DFT results

| formula | system | functional | remark | activation energy from the adsorbed state [eV] | transition-state energy relative to the separated reactants [eV] | activation energy of the reverse reaction starting from the adsorbed products [eV] |
|---|---|---|---|---|---|---|
| α-cristobalite SiO2(101) with 4.9 OCH3 per nm² | etch step (*O)3Si(OCH3) + HF(g) + HF(g) → (*O)2SiF(OCH3) + *OH + HF(g) (HF breaking the Si-O back bond, with a second HF as the proton's relay), 1.63 nm² cell | HSE06-D3(BJ)//r2SCAN+rVV10 with a ωB97M-V cluster correction | r2SCAN+rVV10 missed its lab check on barriers | 1.27 | 0.41 | 0.31 |